Within rev-vdW-DF2+U, Hg₃Bi₂S₂Cl₈ (C2/m) (remark: doubtful) is found to have a hole conductivity effective mass (directional harmonic mean) of 1.625 m0.